Computed values

When the (11-20) SnSi5 surface [#156] (film thickness: 8.0 Å, termination: H) is calculated with GGA-PBE, the valence band maximum below the vacuum level is 4.7 eV.

When a 2D sheet of CdCl2-type cobalt(II) chloride [#166] (layer number N = 1) is calculated with rev-vdW-DF2, the valence band maximum below the vacuum level is 6.4 eV.

We ran AM05 on the (110) CsKSe surface [#216] (5.7 Å thick film) and found that its valence band maximum below the vacuum level is 3.1 eV.

We ran LDA on the (010) surface of Zn4S3Se [Cm] (3.9 Å film) and found that its valence band maximum below the vacuum level is 6.4 eV.

We ran GGA-PBEsol on the (001) surface of wulfenite (lead molybdate) [#88] (6.0 Å thick film) and found that its valence band maximum below the vacuum level is 7.1 eV.

We ran HSEsol on I substituting for Se (site 2 of 3) in a sheet of W2Mo2S5Se3 (16.7% I) (remark: doubtful) and found that its valence band maximum below the vacuum level is 4.7 eV.

We ran GGA-PBE on the (11-20) MgZnO2 surface [#166] (4.6 Å thick film) and found that its valence band maximum below the vacuum level is 4.4 eV.

We ran r2SCAN+D3(BJ) on a 2D sheet of WMoS2Te2 [#8] (layer number N = 1) and found that its valence band maximum below the vacuum level is 5.2 eV.